Q: What does PBEsol give for the (11-20) AlGaAs2 surface in P-3m1 (d_slab = 11.2 Å)?
A: The vacuum work function is 5.41 eV.

Q: What does r2SCAN give for the (001) CrP4 surface in C2/c (d_slab = 5.3 Å) (remark: doubtful: the cells may be in different spin or electronic states, so their differences needn't come from the stated change)?
A: The vacuum work function is 5.22 eV.

Q: What does PBEsol give for the (110) half-Heusler RuZrSb surface (d_slab = 19.9 Å)?
A: The vacuum work function is 3.99 eV.

Q: What does PBEsol give for the (110) Ru2BaO8 surface in C2/m (d_slab = 4.7 Å)?
A: The vacuum work function is 5.59 eV.

Q: What does HSE06 give for the (110) MoTa3Si2 surface in Fmm2 (d_slab = 4.3 Å) (remark: doubtful)?
A: The vacuum work function is 3.99 eV.

Q: What does optB88-vdW give for the (100) Y2SiS surface in I41/amd (d_slab = 11.2 Å)?
A: The vacuum work function is 3.99 eV.

Q: What does HSE06 give for the (10-11) surface of Pd8AuSn6 in R-3 (12.4 Å film)?
A: The vacuum work function is 4.52 eV.

Q: What does BEEF-vdW give for the (010) surface of V5Cu in Cmmm (18.0 Å film)?
A: The vacuum work function is 4.88 eV.